At the DFT (r2SCAN) level, Sc4C2Sb in Cmcm shows a K0 of 111 GPa. At the DFT (r2SCAN) level, Ca4RuGa in C2/c shows a mean Bader atomic volume of calcium of 17.3 Å^3, a mean Bader atomic volume of ruthenium of 36.5 Å^3 and a mean Bader atomic volume of gallium of 57.5 Å^3.